YAG (Y3Al5O12) [Ia-3d], interstitial As / DFT-HSE06 (remark: the guest may have taken a host atom's site; this charge state isn't settled) / shortest As–Al bond length, q = -3: 2.27 Å
magnesium aluminate spinel, As dopant on an O site / DFT-HSE06 / shortest As–Al bond length, q = 0: 2.34 Å / displacement of As from the lattice site in charge state 0: 0.54 Å / shortest As–Al bond length, q = -1: 2.28 Å / displacement of As from the lattice site in charge state -1: 0.46 Å